Simulation summary

* W(110) clean surface, reaction AlMe2* → AlMe* + Me* (further dissociation; following AlMe3 → AlMe2* + Me*; the grafted Al is bonded to four W of the surface), surface supercell of 1.13 nm²: r2SCAN+rVV10 Bader charge of the reacting W atom at the transition state 0.03 e, Bader charge of the reacting Al atom at the transition state 1.74 e, Bader charge of the reacting C atom at the transition state -0.71 e